Within Boltzmann equation in r2SCAN, ZnBaAsF (P4/nmm) (temperature: 480) is found to have a BTE-calculated mean phonon thermal conductivity κ_ph at 480 K using the r²SCAN functional of 2.53 W/(m K), a lattice thermal conductivity along the least conductive direction at 480 K (BTE, r2SCAN) of 1.95 W/(m K), a ratio of κ_L in the most conductive direction to that in the least conductive at 480 K (Boltzmann transport, r²SCAN) of 1.45, an average frequency-normalised phonon linewidth at 480 K (Boltzmann transport, r2SCAN) of 4.05 % and a fractional contribution of intermode tunnelling to κ_ph at T = 480 K from the phonon Boltzmann equation in r2SCAN of 6.51 %.